La₂Zn₃Ge₄ in Cmce / r2SCAN / reflectivity for light of wavelength 450 nm 59 % / reflectivity for light of wavelength 550 nm 57 % / reflectivity for light of wavelength 633 nm 59 % / reflectivity for light of wavelength 650 nm 60 %
Sc₄Rh₂PtAu in R3̄m / r2SCAN / B0 139 GPa
FePtTe₄ in P2/m / HSE06 / computed electronic band gap 0.0 eV
CH₆MnN₁₀ in P2₁/c / r²SCAN+rVV10 / shortest N–H bond length 1.03 Å / shortest C–H bond length 1.09 Å / dNN(N–N) 1.17 Å / shortest Mn–N bond length 2.14 Å
Sr₂Cu₄Sn₃Ge in P4̄m2 / r2SCAN / D(EF) with spin-orbit interaction 0.39 per eV per atom
Sr₂MgGa₃Al₄ in P4̄m2 / r2SCAN / average imaginary part of the interband relative permittivity (800–2500 nm) 28
NaTbSi2O6 in P-1 / r2SCAN (remark: 4f levels left out) / formation energy relative to the convex hull 1 meV atom⁻¹ / density 3.93 g/cc
Fr2HgCl2F2 in I4/mmm / r²SCAN+rVV10 / electron band mass 0.52 m₀
LaRhSe₃ in Pnma / r2SCAN / La 5d orbital occupancy per atom 1.8 / La 4f orbital occupancy per atom 0.2 / La 4f-band center vs. VBM (occupied states) -2.21 eV / Rh 4d orbital occupancy per atom 8.0 / Rh 4d-band center vs. VBM (occupied states) -2.79 eV / Se 4p orbital occupancy per atom 4.4
Cs₃LaTm₂Se₆ in C2/m / HSE06 (remark: 4f levels left out) / computed minimum direct energy gap 3.08 eV
CeRu₂Si₂ in I4/mmm / r2SCAN / λ at the reflectance dip 650 nm / reflectivity at the bottom of the spectral dip 48 %
CoSn-type RhPb / r2SCAN (remark: metallic, and in good metals electrons carry most of the heat) / B/G ratio 2.24 / longitudinal speed of sound 4.03 km/s / shear-wave speed cs 2.13 km/s / mean sound velocity vm 2.39 km/s / Debye temperature TD 258 K / minimum lattice contribution to the thermal conductivity 0.61 W/m·K